We ran HSE12 on NiAg2Al5 in R3m and found that its calculated E_gap is 0.00 eV.

When Pt(110) in No. 139 (7.1 Å film) is calculated with HSE, the calculated E_gap is 0.00 eV. When bulk Pt (phase not stated) is measured, the band gap is 0 eV (a metal, no gap).